Crystal; Space group; Case; Theory; Magnetic moment [μB/atom]
NbMn2Te6; C2/m; +1.6% biaxial strain in the (010) plane; HSEsol; 0.77
MnFe₂PtNi₂; No. 12; -; r2SCAN; 1.92